DFT results

Calculations on VSn3S5Se3 (space group Pm) with rVV10 yield a bulk modulus of 31 GPa. Calculations on Hf₆C (space group #162) with GGA-PBEsol yield a bulk modulus of 125 GPa. With GGA-PBEsol, we obtain for ordered Ga₀.₈Al₀.₂Sb (space group #160) a bulk modulus of 52 GPa. With GGA-PBEsol, we obtain for AgIn2AsSe2 (space group I-4m2) a bulk modulus of 54 GPa. Calculations on ordered Ga₀.₂Al₀.₈P₀.₄As₀.₆ (space group #119) with DFT-LDA yield a bulk modulus of 80 GPa. Calculations on K2SrOsO6 (space group Fm-3m) with MACE-MPA-0 (machine-learned potential) yield a bulk modulus of 74 GPa. Calculations on stannite Ag₂CdSnSe₄ with GGA-PBEsol yield a bulk modulus of 54 GPa. Calculations on NbVW₂ (space group #65) with GGA-PBEsol yield a bulk modulus of 254 GPa. Calculations on NbW₂Mo (space group #216) with HSE yield a bulk modulus of 281 GPa. Calculations on HgSiN₂ (space group #122) with r²SCAN yield a bulk modulus of 189 GPa. With rVV10, we obtain for CaSnI₄ (space group #12) a bulk modulus of 17 GPa. With GGA-PBEsol, we obtain for IrNi2InB (space group P4/mmm) a bulk modulus of 210 GPa. With GGA-PBEsol, we obtain for RbTlPb2Cl6 (space group R3) a bulk modulus of 22 GPa. Calculations on Nb₂PtSi₂ (space group #71) with MACE-MPA-0 (machine-learned potential) yield a bulk modulus of 251 GPa. With PET-OMAD-S (machine-learned potential), we obtain for HfWN2 (space group P-6m2) a bulk modulus of 255 GPa. With GGA-PBEsol, we obtain for Fe₃Ga₂Al (space group #123) a bulk modulus of 194 GPa. With DFT-LDA, we obtain for LiYAuAl (space group #216) a bulk modulus of 96 GPa. With PET-OMAD-S (machine-learned potential), we obtain for SrZn2As2 (space group P-3m1) a bulk modulus of 58 GPa. With PET-OMat-S (machine-learned potential), we obtain for Al₂LaZn₃ (space group #191) a bulk modulus of 69 GPa. Calculations on BaAl₂AuZn (space group #107) with PET-MAD-S 1.6 (machine-learned potential) yield a bulk modulus of 59 GPa. Calculations on LaAuZn₂Ge (space group #107) with GGA-PBEsol yield a bulk modulus of 93 GPa. Calculations on Sr₂Cu₂HgO₂Se₂ (space group #139) with HISS yield a bulk modulus of 72 GPa. Calculations on Na₂PbGeTeSe₃ (space group #8) with GGA-PBEsol yield a bulk modulus of 28 GPa. With GGA-PBEsol, we obtain for ScZr₃N₄ (space group #65) a bulk modulus of 256 GPa. Calculations on cesium alanate (CsAlH₄) (space group #216) with DFT-LDA yield a bulk modulus of 12 GPa. Calculations on TaRu₅ (space group #65) with MACE-MPA-0 (machine-learned potential) yield a bulk modulus of 276 GPa. Calculations on WNiB (space group #63) with PET-OMat-S (machine-learned potential) yield a bulk modulus of 280 GPa. With GGA-PBEsol, we obtain for TaNb₂MoCo₂ (space group #42) a bulk modulus of 238 GPa. Calculations on TaZr₂Mn (space group #71) with GGA-PBEsol yield a bulk modulus of 147 GPa. Calculations on HfRhNiSn (space group #216) with GGA-PBEsol yield a bulk modulus of 184 GPa. With PET-OMat-S (machine-learned potential), we obtain for Ga₄NAs₂Bi (space group #121) a bulk modulus of 66 GPa. Calculations on In₅GaAs₂P₂Sb₂ (space group #5) with GGA-PBEsol yield a bulk modulus of 55 GPa.